r2SCAN meta-GGA run on AgCu4Sr2Sb3 (P-4m2, #115) finished: free-carrier plasma energy without interband screening = 3.54 eV, minimum unscreened plasma energy over polarizations = 2.32 eV, lowest volume plasmon energy Ep = 12.87 eV, solar energy absorption of an opaque layer = 53 %, T_lum (film thickness 10 nm) = 34 %, spectral width of the indefinite-permittivity range = 0.08 eV
HSE06 hybrid DFT run on PuInSrBr6 (P-31c, #163) finished: calculated band gap = 2.67 eV
r2SCAN meta-GGA run on AuAg3Ca (I4mm, #107) finished: heat of formation = -0.27 eV/atom
r2SCAN+rVV10 run on Ag3TaS4 (P-43m) finished: modulus of elasticity in shear = 10.6 GPa, Young's modulus of elasticity = 28.1 GPa, Poisson ratio = 0.32, crystallographic density Dx = 4.83 g cm⁻³, modulus of hydrostatic compression = 25.9 GPa, universal elastic anisotropy (AU) = 2.5
r2SCAN meta-GGA run on ZnAu2Sr4 (R-3m, #166) finished: calculated band gap = 0.00 eV
r2SCAN+rVV10 run on GaSn2Sb (I-42d) finished: σ_abs/V for a small spherical nanoparticle in water at λ = 400–700 nm = 9.1 μm²/μm³, σ_abs/V for a small spherical nanoparticle in water at λ = 700–1350 nm = 3.0 μm²/μm³
r2SCAN meta-GGA run on SnTaY (P4/nmm, #129) finished: wavelength of the reflectance dip = 580 nm, dip reflectance = 47 %
r2SCAN+rVV10 run on HgNa2I4 (Fd-3m, #227) finished: dNN(Hg–I) = 2.83 Å, dNN(Na–I) = 3.16 Å